r2SCAN+D3(BJ) predicts that monoclinic Ir$_2$RhP$_3$I$_5$Cl (Cm) has an average nearest-neighbor distance around Rh (CN = 6) of 2.546 Å and an average nearest-neighbor distance around Ir (CN = 6) of 2.528 Å.